Simulation summary

crystal; symmetry; theory; remark; average electron effective mass [m0]
ZnMgBa6O8; R32; EV93; -; 0.69
Zn2CdMgS4; Amm2; LDA; -; 0.17
TlLi3I4; Cmmm; r²SCAN+D3(BJ); -; 0.36
Hg2Mg2Se3Te; P3m1; N12-SX; -; 0.09
FeBa2SbO6; Fm-3m; SCAN; not the ground state; 0.59
CdCaBaO3; Cmcm; r2SCAN; -; 0.45
K3SbS2Se2; Fmm2; WC; doubtful; 0.46
AuBSe2; I-42d; mBJ; -; 0.14
Sr3Ra3Te2O4; P-1; r2SCAN; -; 0.31
SnCdPb2Se4; R-3m; AM05; -; 0.12
KSrHgBi; F-43m; HLE16; -; 0.28
ScLu3S8; P1; vdW-DF2; -; 0.60